Calculated properties

Formula & Symmetry & Case & Theory & Remark & Result \\
\hline
clean monoclinic ZrO$_{2}$($\bar{1}$11) surface & - & Si atom (in C3H9Si; bonded to 3 C, and to O of the surface) of reacted SiHMe3 (split into C3H9Si (on O) and H (on Zr)), coverage 0.75 per nm² & HSE06 ΔSCF on r2SCAN+rVV10 geometries & not checked against measurements; other products may be lower & core-level Si 2p3/2 binding-energy shift (relative to Si bonded to H and 3 C in gaseous SiHMe3) 0.06 eV \\
gaseous ZrCl4(NHMe2) & - & name: tetrachloro(dimethylamine)zirconium & ωB97M-V//ωB97X-D3(BJ) & - & Cl 3p share of the orbital emptied by vertical ionization 98 %; root-mean-square radius of the orbital emptied by vertical ionization 2.2 Å \\
wurtzite-phase ZnO(0001), hydroxylated at 5.6 bridging OH per nm², with a subsequently adsorbed load of 1.8 HF per nm² & - & 1.08 nm² cell & r2SCAN+rVV10 & a rebuilt layer, which a real surface needn't reach; the polar slab has an unscreened field & mean Bader charge (added F bonded to 1 Zn) -0.80 e; mean F-Zn bond length (added F bonded to 1 Zn) 1.964 Å \\
Si(111) surface covered with adsorbed hydrogen & - & reaction SiCl2(g) + H* → SiHCl2* (insertion in a surface bond) at a surface Si atom, 1.15 nm² cell & ωB97M-V//r2SCAN+rVV10 & not checked against measurements & activation barrier (from the adsorbed state) 0.60 eV; transition-state energy (relative to the separated reactants) 0.32 eV; reverse barrier 2.04 eV; overall barrier (largest rise from any state to a later one) 0.60 eV \\
S on O's site near the interface of amorphous Al2O3 on monolayer MoS2 & - & 1.0 Å into the amorphous Al2O3 from interface 1, at a site bonded to 3 Al & HSE06+D3(BJ) & one site in one model; a metastable level; includes a wider rearrangement of the stack; not converged with the cell's size; this method missed its lab check; includes rebonding & vertical level above valence band of monolayer MoS2 (charge +2 to +1) 1.79 eV; relaxation energy after the vertical transition (charge +2 to +1) 0.92 eV; mass-weighted displacement ΔQ between the charge states (+2/+1) 9.4 amu^½ Å \\
H$_{3}$PO$_{4}$-induced splitting of Ga(OH)$_{2}$(H$_{2}$O)-AsH$_{2}$ (GaAs model cluster) at its Ga–As bond under aqueous conditions & - & 1 further explicit water, etchant at 1 mol/L, a path on which the metal first binds the new group & ωB97M-V/SMD//B3LYP-D4 & this method missed its lab check; the change with temperature is unreliable; the metal has fewer neighbors than in many solids, so may react far more easily than its film; the metal may hold too few waters; ωB97M-V's barriers on metals are below measured ones & Gibbs energy barrier at 80 °C (largest rise from the reactants or any minimum reached first) 66.9 kJ/mol; log10 of the Eyring rate per bond in s⁻¹ (80 °C, 1 mol/L of etchant) 3.0; Gibbs energy barrier at 160 °C (largest rise from the reactants or any minimum reached first) 66.2 kJ/mol; log10 of the Eyring rate per bond in s⁻¹ (160 °C, 1 mol/L of etchant) 5.0 \\
a-Si$_{2}$N$_{2}$O with coverages of 1.7 nm⁻² for NH$_{2}$, 3.4 nm⁻² for OH and 3.4 nm⁻² for NH & - & etch step (*NH)2(*O)SiF + H2O(g) → (*NH)(*O)SiF(OH) + *NH2 (H2O breaking the Si-N back bond), at the Si that starts bonded to F at 1.59, O at 1.64, N at 1.69 and N at 1.71 Å, whose 1.71 Å bond breaks, 1.18 nm² cell & HSE06-D3(BJ)//r2SCAN+rVV10 & not checked against measurements; its edge-sharing tetrahedra may be unusually reactive; one patch of a glass that a learned potential made; one site of one small amorphous model; the surface is metastable, as it has a lower form & reaction energy (from the separated reactants to the product) -0.91 eV \\
t-Hf$_{0.5}$Zr$_{0.5}$O$_{2}$:Dy (P42/nmc) with 12.5% Dy on the cation sublattice and 3.12% charge-compensating V_O on the O sublattice & - & stress-free, one quasi-random Hf14Zr14Dy4O62 cell & r2SCAN & not checked against measurements; the tetragonal cell is distorted, and is tetragonal only on average; nearer to cubic than to tetragonal & shortest edge of the pseudocubic cell 5.128 Å; middle edge of the pseudocubic cell 5.139 Å; longest edge of the pseudocubic cell 5.151 Å \\
monoclinic (P21/c) ZrO2 with Gd on 12.5% of the cation sites and compensating vacancies on 3.12% of the O sites & - & clamped to the polar phase's (001) plane at -2% biaxial strain, in its own lowest orientation, one quasi-random Zr28Gd4O62 cell & PBEsol & not checked against measurements & shortest edge of the pseudocubic cell 4.997 Å; middle edge of the pseudocubic cell 5.173 Å; longest edge of the pseudocubic cell 5.412 Å \\
O_i in amorphous InGaZnO$_{4}$ & - & at a site where it rests at charge 0 as a peroxide ion, with O bonded to Ga at 1.91 Å, Ga at 2.08 Å, and O bonded to Zn at 2.00 Å, In at 2.17 Å & HSE06 (relaxed in HSE06) & a learned potential made the glass; not checked against measurements, and a related check on crystals missed; one site in one model; includes a lasting rearrangement of the glass & transition level above valence band (0/-2) 1.39 eV \\
bare Ru(0001) slab & - & surface Ru atom (bonded to 9 Ru, and to N of the adsorbate; 0.1 Å above the adsorbate-free surface's top heavy atom) beside intact adsorbed SiMe3(NMe2), coverage 0.99 per nm² & r2SCAN+rVV10 & - & shortest bond length Ru-Ru 2.65 Å; longest bond length Ru-Ru 2.74 Å; bond length Ru-N (to the adsorbate) 2.35 Å \\
baddeleyite-type HfO$_{2}$ & - & point defect H$_{i}$ & DD-RSH-CAM & a lower state may be missing; this method missed its lab check & transition level above valence band (+1/-1) 4.81 eV; transition level below conduction band (+1/-1) 1.97 eV \\
Hf$_{0.5}$Zr$_{0.5}$O$_{2}$ (polar orthorhombic Pca2₁) doped with La on 6.25% of the cation sublattice and charge-balanced by vacancies on 1.56% of O sites & - & (001) film at +2% biaxial strain, one quasi-random Hf15Zr15La2O63 cell, uniform polarization reversal with oxygen crossing the cation planes, through Pbcm & r2SCAN+rVV10 & this method missed its lab check; real films switch at far lower fields & intrinsic coercive field from the path's steepest slope (forward) 15.7 MV/cm; intrinsic coercive field from the path's steepest slope (backward) 15.2 MV/cm \\
Al & Fm-3m & Fe on Al's site & RPBE + defect scattering theory & it's magnetic in only some functionals & residual resistivity in the dilute limit 4.86 μΩ cm per at.% \\
Ni$_{2}$LiP$_{2}$ & I4/mmm & r2SCAN structure & PBEsol + Boltzmann transport with a constant mean free path & the same calculation in r2SCAN missed its lab check & apparent carrier density from the size of the mean Hall coefficient at 295 K 5.66 ×10²² cm⁻³; Hall mobility at 295 K per nm of mean free path 0.986 cm²/(V s) \\
reaction PtOF(g) + e⁻ → PtO⁻(g) + F(g) & - & - & B2GP-PLYP-D3(BJ)//ωB97X-D3(BJ) & not checked against measurements; a ground state's spin is unsure & thermochemical threshold energy at 0 K 1.64 eV \\